Simulation summary

monoclinic HgSb2S4 in C2/m | PET-OMat-S+D3(BJ) (machine-learned potential) | shear modulus (Hill average): 12.15 GPa | Young's modulus (Hill average): 32.41 GPa | Poisson's ratio (Hill average): 0.334 | longitudinal speed of sound in a polycrystal: 2.948 km/s | transverse speed of sound in a polycrystal: 1.473 km/s | elastic Debye temperature: 170.0 K